Computed values

Q: What does ωB97X-D3(BJ) give for the gas-phase protolysis Ta((CH3)3CN)(N(CH3)2)3 + CH3OH → Ta((CH3)3CN)(N(CH3)2)2(CH3O) + HN(CH3)2?
A: The length of the reacting Ta–N bond in the first reactant is 2.00 angstrom, the Ta-N Mayer BO (reacting bond, reactant 1) is 1.06, the Hirshfeld partial charge on the Ta atom of the first reactant is 0.67 e, the length of the reacting H–O bond in the second reactant is 0.96 angstrom and the Mayer bond order of the reacting H-O bond in the second reactant is 0.98.

Task: estimate the ωB97X-D3(BJ) result for the gas-phase protolysis Ta(NH2)F4 + NH3 → Ta(NH2)2F3 + HF.
Answer: r(Ta–N) for the bond formed in the first product 1.97 angstrom, BO_Mayer(Ta–N) of the new bond in product 1 1.19, Ta Hirshfeld charge (first product) 0.88 e, newly formed H–F bond distance in product 2 0.93 angstrom and Mayer's bond order for the new hydrogen-fluorine bond in the second-listed product 0.97